Calculated properties

At the harmonic transition-state theory on optB88-vdW//rev-vdW-DF2 level, the reaction Rh(CH2CHCHCH2)(Cp)* → Rh(CH2CHCHCH2)* + (Cp)* on Rh(111) precovered with 7.6 CO per nm² (1.57 nm² cell) (remark: the same calculation in rev-vdW-DF2 missed its lab check on clean surfaces' barriers; may be too fast, as any rise to the separated fragments isn't counted) shows a log10 of the reactive sticking coefficient at 300 °C, neglecting site blocking by the layer of 0.0.
According to r2SCAN+rVV10, the band of the skeletal bend at CH bonded to two C (mixed with the C-C stretch of CH bonded to two C; 2 modes per cell) at the reacting site after the step Si-H* + SiPh(OMe)3 → Si-SiPh(OMe)2* + MeOH on Si(100)-(2×1):H with one H bonded to each Si of every dimer (1.2 nm² cell) (remark: the product may have lower forms) has a mean harmonic wavenumber weighted by IR intensity of 1040 cm⁻¹ and a harmonic wavenumber after deuteration (H → D) of 905 cm⁻¹.
At the DD-PBE0 on HSE06 geometries level, S on N's site next to Ti on Al's site in wurtzite AlN (P63mc) (charge 0, spin 1, about C3v symmetry, nucleus: Ti with 4 N at 2.04 to 2.42 Å and 1 S at 2.35 Å, part of the defect and with the most spin) (remark: not checked against measurements) shows an e²qQ/h of ⁴⁷Ti of -0.44 MHz.
At the r²SCAN level, a vacancy–Mg defect pair (V_O–Mg_Ti) in rutile (titania) (charge 0, atom: O with 2 Ti at 1.85 to 1.87 Å and 1 Mg at 1.94 Å, 1.9 Å from the defect) shows a net Bader charge on O in the ground state of -1.19 e and a Bader charge difference Δq of O (defective minus pristine crystal) of -0.02 e.
At the r2SCAN on r2SCAN+rVV10 geometries level, the reaction Si-O + NH3 → Si-NH2 + H-O of one molecule with one Si-O bond in amorphous SiO2 of low density (at one 1.63 Å bond picked as typical, with the attacked Si bonded to 4 O, and the leaving O to 2 Si at an angle of 136° to the bond) (remark: barely checked against measurements; the glass is a bond-switching model; probably about 0.2 eV too low, to judge by coupled cluster on molecules) shows a relative TS energy ΔETS (w.r.t. the gas-phase reactant and guest-free glass) of 1.82 eV and a reaction barrier measured from the molecule's most stable state beside the bond of 1.65 eV.
At the r2SCAN on HSE06 geometries level, Ga on Si's site next to Ti on Si's site in 4H-SiC (P63mc) (4H polytype, charge 0, spin 1/2, on the hexagonal site of Si and the quasi-cubic site of Si, about Cs symmetry, nucleus: Ga with 4 C at 1.98 to 2.05 Å, part of the defect, 2.02 Å from the atom with the most spin) (remark: probably depends on the cell's size; the isotropic part lacks core polarization; in a test radical the isotropic part was over 25% off the all-electron value) shows an isotropic hyperfine parameter a(⁶⁹Ga) of -80.1 MHz and an anisotropic part (A∥ − a_iso)/2 of the ⁶⁹Ga hyperfine interaction of 17.9 MHz.
According to r2SCAN+rVV10, one Cl2 molecule in amorphous SiO2 with one OH group to six Si (modelled as Si36O75H6) (at one cell's bottleneck, centred 2.2 Å from the nearest atom of the undisturbed glass, closest contact Cl to H 2.75 Å, at the transition state) (remark: the glass is a bond-switching model) has a largest harmonic wavenumber of the guest species with the host immobilized of 550 cm⁻¹, a harmonic vibrational frequency of the guest's 2nd highest mode with the glass atoms frozen of 190 cm⁻¹, a 3rd highest guest harmonic frequency in the frozen-host approximation of 170 cm⁻¹, a 4th highest harmonic normal-mode frequency of the gas species with the glass network fixed of 130 cm⁻¹ and a 5th highest harmonic normal-mode frequency of the gas species with the glass network fixed of 110 cm⁻¹.
According to harmonic transition-state theory on optB88-vdW//rev-vdW-DF2, AlH(dmap)* → AlH* + dmap* on the Al-terminated Ni2Al3(10-11) surface (dmap: 1-dimethylamino-2-propoxide) (remark: the same calculation in rev-vdW-DF2 missed its lab check on barriers; DFT didn't follow the whole path) has a log10 k_fwd (s⁻¹) at 200 °C of 3.8, a log10 k_fwd (s⁻¹) at 300 °C of 5.4, a log10 k_fwd (s⁻¹) at 400 °C of 6.6 and a lg(k_rev/s⁻¹) at 300 °C, site-normalised, unit coverages of 3.5.
According to r2SCAN ΔSCF on HSE06 geometries, an O atom (bonded to 1 Zr at 1.91 Å and 1 Hf at 1.95 Å with an angle of 154°; 2.2 Å from the defect's centre; 0.8 Å into the orthorhombic Hf0.5Zr0.5O2 from the interface) at an O vacancy (charge +2; 3.0 Å into the orthorhombic Hf0.5Zr0.5O2 from the interface) in a stack of (100)-oriented orthorhombic Hf0.5Zr0.5O2 on amorphous SiO2 (remark: atoms' shifts narrowly missed their lab check; one small model of the interface; the alloy is an ordered stand-in) has an oxygen 1s binding-energy shift relative to the mean line inside defect-free orthorhombic Hf0.5Zr0.5O2 of -0.15 eV.
At the r2SCAN molecular dynamics level, the recoil ejection of HfF from the surface of fluorinated m-HfO2 (001) slab, 7.6 bridging F/nm², then 0.9/nm² O each exchanged for 2 F (kick along the outward normal to the group HfF as a whole, which has 3 Hf-O and 3 Hf-F bonds to the surface and whose Hf lies 1.70 Å below the highest atom, 1.06 nm² cell at 0 K, one trajectory after a recoil of 16.03 eV, the departing fragment being the kicked atoms with any ligands that hung on them, less any that have broken away) (remark: may be off, as the trajectory didn't conserve energy well) shows a restoring force acting on the outgoing fragment, t = 14.47 fs of 4.18 eV/Å, a restoring force acting on the outgoing fragment, t = 26.7 fs of 4.72 eV/Å, a restoring force acting on the outgoing fragment, t = 41.57 fs of 5.69 eV/Å, a restoring force acting on the outgoing fragment, t = 59 fs of 5.71 eV/Å, a restoring force acting on the outgoing fragment, t = 82.78 fs of 4.15 eV/Å and a restoring force acting on the outgoing fragment, t = 107.59 fs of 2.16 eV/Å.
At the TASK level, Al on Si's site near the interface of SiO2 on Si(001) (model 3) (1.6 Å into the amorphous SiO2 from interface 2, at a site bonded to 4 O) (remark: one site in one model; shallow levels aren't counted) shows a stable defect charge state q from VBM to CBM of Si of -1 e.
At the r²SCAN level, rhodium interstitial in amorphous La2Si2O7 (charge +1, mean over cells' lowest sites) (remark: a learned potential made the glass) shows a net atomic charge of Rh from Bader analysis of 0.51 e and a net magnetic moment (spin) of 0.0 μ_B.
According to G0W0@ωB97X-D3(BJ)//ωB97X-D3(BJ), gaseous Sn(NEtMe) (name: (ethylmethylamido)tin) (remark: not checked against measurements) has a binding energy of occupied level 7, counted from the highest, with levels of like energy grouped of 13.2 eV, a binding energy of occupied level 8, counted from the highest, with levels of like energy grouped of 13.9 eV, a binding energy of occupied level 9, counted from the highest, with levels of like energy grouped of 14.4 eV, a binding energy of occupied level 10, counted from the highest, with levels of like energy grouped of 14.7 eV, a binding energy of occupied level 11, counted from the highest, with levels of like energy grouped of 15.6 eV and a binding energy of occupied level 12, counted from the highest, with levels of like energy grouped of 16.4 eV.
According to PBEsol on HSE06 geometries, interstitial W in zinc-blende GaAs (F-43m) (charge +2, spin 1, about C3v symmetry, nucleus: As with 4 Ga at 2.50 to 2.53 Å and 1 W at 2.78 Å, 2.78 Å from the atom with the most spin, mean of 3 alike) has an arsenic-75 quadrupolar coupling constant CQ of 26.7 MHz and a site spin magnetisation (Voronoi-cell integration) of 0.088 electrons.
According to PBEsol on HSE06 geometries, Al on Hf's site next to Sc on Hf's site in HfZrO4 (Pc) (polar orthorhombic phase, Hf and Zr in alternate (001) planes, charge -1, spin 1/2, about C1 symmetry, nucleus: Hf with 7 O at 2.03 to 2.31 Å, 4.81 Å from the atom with the most spin) (remark: this charge is never the stable one; the isotropic part lacks core polarization) has an A_iso(¹⁷⁷Hf) of 3.23 MHz and an axial part (A∥ − A_iso)/2 of the ¹⁷⁷Hf hyperfine tensor of 0.75 MHz.
According to r2SCAN+rVV10, an N atom (in H3N2; bonded to 2 H and N, and to Ta of the surface) of the adsorbed product of the step N2H4 → NHNH2* + H* (N2H4 dissociates at a bond to H) on bare Ta(110) (coverage 0.81 per nm²) (remark: the product may have lower forms) has a N–H bond length of 1.02 Å, a bond distance R(N–N) of 1.47 Å, a r(N_ads–Ta_surf) of 2.27 Å and a height along the surface normal, measured from the adsorbate-free slab's topmost heavy atom of 2.1 Å.
According to HSE06 on r2SCAN geometries, an O atom (bonded to 2 In and 1 Zn; 2.89 Å from the defect) at an O vacancy holding one H (charge +1; as H on metal; the missing O was bonded to 4 In; nearest metals In at 1.9 Å, In at 2.4 Å, In at 2.4 Å, In at 2.8 Å and Zn at 3.5 Å) in amorphous In-Zn-O with In:Zn = 2:1 (remark: such values missed their lab check; a learned potential made the glass) has a ¹⁷O quadrupolar coupling constant C_Q of 5.59 MHz.
According to r²SCAN, a C substitutional on La (C_La) in hexagonal lanthanum(III) oxide (charge +1, at a 4-fold site of O, 4-fold site of O and a 4-fold site of O, C1 symmetry, atom: the defect's C, with 3 O as neighbours) (remark: the structure may be metastable in r2SCAN) has an on-site force constant along the stiffest axis (all other atoms fixed) of 61.6 eV/Å², an intermediate principal value of the onsite force-constant tensor Φii (all other atoms clamped) of 59.5 eV/Å² and an on-site force constant along the softest direction (all other atoms fixed) of 24.8 eV/Å².
At the DD-RSH-CAM level, an I substitutional on S (I_S) in 3R-molybdenum(IV) sulfide (R3m) (on the 3a site with 3 Mo neighbours at a mean 2.40 Å) (remark: this method missed its lab check on levels) shows a 0–0 transition energy for hole capture starting from charge state 0 of 0.91 eV, a lattice relaxation energy for hole capture by the 0 charge state of 0.10 eV, an average phonon energy ⟨ħω⟩ for hole trapping at a defect of charge 0 of 30 meV, a lower bound on the Huang–Rhys factor S for hole capture in charge state 0 of 3.4, a classical activation barrier to radiationless hole capture at a centre of charge 0 of 1.57 eV and a peak photon energy emitted if hole capture by the 0 charge state is radiative of 0.80 eV.
At the r2SCAN-D4//ωB97X-D3(BJ) level, the gas-phase ion-pair formation e⁻ + Ti(OMe)4(AsH3) → Ti(OMe)3(AsH3)⁺ + OCH3⁻ + e⁻ (remark: not checked against measurements) shows a thermodynamic threshold (T = 0 K) of 7.77 eV.
According to harmonic transition-state theory on r2SCAN+rVV10//rev-vdW-DF2, the reaction Ru(CH3C(O)CHC(CH2)O)(acac)2* → Ru(acac)2* + CH3C(O)CHC(CH2)O* on Al/Ru-terminated RuAl(110) (acac: acetylacetonate) (remark: the same calculation in rev-vdW-DF2 missed its lab check on barriers; a much lower path may exist; the saddle is mainly another motion than the bond's breaking; the slab's lower magnetic state isn't used) has a log10 k_fwd (s⁻¹) at 200 °C of 0.4, a log10 k_fwd (s⁻¹) at 300 °C of 2.5, a log10 k_fwd (s⁻¹) at 400 °C of 4.0 and a lg(k_rev/s⁻¹) at 300 °C, site-normalised, unit coverages of -3.8.
According to HISS + one-dimensional multiphonon theory with HSE06 coupling, a La substitutional on Zr (La_Zr) in zirconium orthosilicate (ZrSiO4) (I4_1/amd) (net spin 2 μB at charge +1 and 1 μB at charge 0) (remark: the carrier changes its orbital on the way; from an extrapolated curve; such values missed their lab check badly, and real capture can be far faster) has a direct non-radiative multiphonon capture cross-section for holes at room temperature, defect initially in charge state 0 of 1.3e-15 cm².
At the r2SCAN+rVV10 level, the reaction Hf-O + NH3 → Hf-NH2 + H-O of one molecule with one Hf-O bond in HfAl2O5 in the amorphous state (at the bond with the lowest transition state found) (remark: barely checked against measurements; a learned potential made the glass; probably about 0.2 eV too low, to judge by coupled cluster on molecules; the search is unsure in glasses with a metal; the molecule may have easier ways to react; the attacked bond doesn't fully break; a higher saddle may lie on the way) shows a reaction barrier measured from the molecule's most stable state beside the bond of 0.47 eV.
At the binary-encounter-Bethe (BEB) theory on G0W0 levels//ωB97X-D3(BJ) level, gaseous AsN (name: arsenic mononitride) (remark: not checked against measurements) shows an E(σ_max) for electron-impact ionization of 68 eV.